Computed values

formula & symmetry & system & theory & result \\
\hline
Zr$_{3}$Si$_{3}$N$_{8}$ & P$\bar{6}$ & fixed Ti$_{3}$Si$_{3}$N$_{8}$ cell & DFT (PBE) & wavenumber of the lowest-lying optical phonon at the Brillouin zone centre (negative if imaginary) -367.1 cm^-1; average ε$_{∞}$ 6.465 \\
MoReS$_{2}$Se$_{2}$ & P$\bar{6}$m2 & - & PBE+D3(BJ) & DOS near E$_{F}$ (about ±0.2 eV) 0.386 states/eV per atom \\
L10 TiGa & P4/mmm & ε_[001] = -1.2%, uniaxial & DFT (PBE) & unit-cell edge length a 2.826 Å; length of lattice vector c 3.924 Å; density 6.228 g/cm^3; mean distance to the closest neighbouring atom 2.801 Å; minimum first-shell coordination distance d$_{min}$ of Ti 2.801 Å; maximum distance from Ti to its first-shell neighbors 2.826 Å \\
Co$_{2}$Ni$_{3}$Si$_{10}$ & I4/mmm & - & r2SCAN meta-GGA & atomic volume 13 Å³ per atom \\